Simulation summary

InVO$_4$ (space group Pnc2), at T = 300 K by DFT (r2SCAN) => cubic forces at classical thermal displacements percent of harmonic 14, four phonon percent of heat carrying phonons scattering 8, tunnelling percent of conductivity 6
ordered ZnTe$_{0.5}$Se$_{0.5}$ (space group I$\bar{4}$2d) by r²SCAN+rVV10 => rms displacement along one axis at 298 K (Zn) 0.117 Å, rms displacement along one axis at 298 K (Te) 0.100 Å, rms displacement along one axis at 298 K (Se) 0.099 Å
C6H6CaCl2N2O (space group Pc) by r²SCAN+rVV10 and r²SCAN => strongest Raman line 73 cm-1, strongest Raman line percent of area 13, strongest Raman line efficiency 110 ×10⁻⁹ per cm per sr, total Raman efficiency 800 ×10⁻⁹ per cm per sr, mean electronic permittivity 2.65
Rh2S3 (space group Pbcn), S 2p core level, reference: 2H-TaS2, in space group 194 by DFT (r2SCAN) => binding energy from the valence band top 161.90 eV, binding energy shift 1.09 eV, initial state part of the shift 1.26 eV, screening part of the shift -0.17 eV
Cd$_2$OS (space group Cm) by r²SCAN + spin-orbit coupling (remark: The undoped crystal's own electrons and holes change the coefficient by 10 μV/K or more up to 10¹⁸ per cm³ at 600 K and up to 10¹⁹ at 900 K, and the second set's often at heavier doping and lower temperature too. Those values, of which some even have their sign reversed, hang on the gap, and on giving electrons and holes the same relaxation time. r2SCAN usually makes a gap too narrow. HSE06 gives these bands a gap of 1.19 eV) => undoped Seebeck coefficient (best conducting, 300 K) -340 μV/K, undoped Seebeck coefficient (best conducting, 600 K) -154 μV/K, undoped Seebeck coefficient (best conducting, 900 K) -94 μV/K, undoped Seebeck coefficient (second, 300 K) -880 μV/K, undoped Seebeck coefficient (second, 600 K) -453 μV/K, undoped Seebeck coefficient (second, 900 K) -317 μV/K
TlSc$_2$F$_7$ (space group Cmmm) by DFT (r2SCAN) => vibrational free energy (50 K) 47 meV/atom, vibrational free energy (100 K) 44 meV/atom, vibrational free energy (200 K) 28 meV/atom, vibrational free energy (298 K) 4 meV/atom, vibrational free energy (600 K) -110 meV/atom, vibrational free energy (1000 K) -319 meV/atom
ZnAu$_2$O$_4$ (space group I4$_1$/amd) by DFT (r2SCAN) (remark: without LO-TO splitting) => highest zone-center phonon 709 cm-1
K2Cu2ThS4 (space group C2/m) by r²SCAN + spin-orbit coupling (remark: The undoped crystal's own electrons and holes change the coefficient by 10 μV/K or more up to 10¹⁸ per cm³ at 900 K, and the second set's often at heavier doping and lower temperature too. Those values hang on the gap, and on giving electrons and holes the same relaxation time. r2SCAN usually makes a gap too narrow. HSE06 gives these bands a gap of 1.95 eV) => undoped Seebeck coefficient (600 K) -182 μV/K, undoped Seebeck coefficient (900 K) -148 μV/K